[PBE0-D3(BJ)//ωB97X-D3(BJ)] gaseous Au(NH3), name: amminegold (remark: not checked against measurements): IP_vert = 7.06 eV, adiabatic ionization energy (AIE) = 6.79 eV, vertical electron affinity EA_v = 0.72 eV, EA_ad (anion is a loosely bound fragment complex) = 1.83 eV, VDE (fragmented anion, loosely held together) = 2.31 eV
[r2SCAN] Nb in Im-3m, Rh on Nb's site: relaxation volume in a 216-site supercell = -5.7 Å3, distance from the point-defect atom to the closest niobium atom = 2.83 Å, QTAIM charge of the Rh defect atom = -1.51 e
[rev-vdW-DF2//r2SCAN+rVV10] Br-covered Al(111) at a coverage of 10.9 Br atoms/nm², starting from the clean surface, 0.83 nm² cell (remark: a rebuilt layer, which a real surface needn't reach; r2SCAN+rVV10 missed its lab check on level shifts): electron work function = 5.63 eV, work-function difference, modified minus unmodified surface = 1.39 eV
[ωB97M-V//ωB97X-D3(BJ)] gas-phase electron-impact dissociative ionization GeCl3(OAc) + e⁻ → Cl⁺ + GeCl2(OAc) + 2e⁻ (remark: not checked against measurements): E_th (thermochemical, 0 K) = 16.75 eV
[HSE06 + Boltzmann transport with a constant mean free path] δ′-Ti2N, r2SCAN structure (remark: not checked against measurements): Δρ_⊥/ρ_0 (orbital, averaged over three axes, Bλ = 100 T·nm) = 1.8 %, Δρ_⊥/ρ_0 (orbital, averaged over three axes, Bλ = 1000 T·nm) = 37 %, ordinary (orbital) longitudinal magnetoresistance averaged over three axes at a field–mean-free-path product of 100 T nm = 0.60 %, ordinary (orbital) longitudinal magnetoresistance averaged over three axes at a field–mean-free-path product of 1000 T nm = 12 %
[r2SCAN molecular dynamics] H-passivated Si(100)-2×1 (one H on every dimer atom) after H-to-F exchange at an areal density of 5.1 nm⁻², recoil ejection of SiF from the surface, kick along the outward normal to the group SiF as a whole, which has 3 Si-Si bonds to the surface and whose Si lies 1.52 Å below the highest atom, 1.18 nm² cell at 0 K, one trajectory after a recoil of 8.61 eV: vertical displacement of SiF at 100.3 fs = 3.51 Å, vertical displacement of SiF at 125.8 fs = 4.01 Å
[scalar-relativistic MP2] isolated neutral Rb–Os diatomic system, lowest electronic state found, relative to the separate atoms (remark: not checked against measurements): pair potential V(r) at r = 0.5 Å = 3286.7 eV, pair potential V(r) at r = 0.6 Å = 1728.4 eV, pair potential V(r) at r = 0.7 Å = 987.2 eV, pair potential V(r) at r = 0.8 Å = 595.2 eV, pair potential V(r) at r = 0.9 Å = 366.8 eV, pair potential V(r) at r = 1 Å = 228.9 eV
[r2SCAN] a-In–Ga–Zn–O with cation ratio In:Ga:Zn = 2:2:1, Zn atom (neighbours O at 1.94, 2.00, 2.03, 2.07 and 2.12 Å; nearest metal Ga at 2.72 Å; 3.64 Å from the defect) at interstitial H (charge 0; as H on metal; nearest metals Zn at 1.7 Å, Ga at 1.9 Å, In at 2.9 Å, Ga at 3.1 Å and In at 3.1 Å) (remark: a learned potential made the glass; the structure isn't a minimum in HSE06; the isotropic part lacks core polarization; this form is never the stable one in HSE06): ⁶⁷Zn isotropic hyperfine parameter A_iso = -4.3 MHz, ⁶⁷Zn hyperfine tensor eigenvalue closest to zero = -1.5 MHz, intermediate-magnitude ⁶⁷Zn A-tensor principal component = -4.6 MHz, zinc-67 principal hyperfine parameter A of largest magnitude = -6.9 MHz